Q: What does LDA give for the (11-20) facet of trigonal AlInN2 (P3m1, no. 156) (film 6.7 angstroms in thickness)?
A: The IP is 5.64 eV.

Q: What does PBE give for CsCl-type LaHg (Pm-3m) (remark: doubtful)?
A: The D(E) averaged from about 0.4 eV below to about 0.4 eV above E_F is 1.155 states/eV per atom.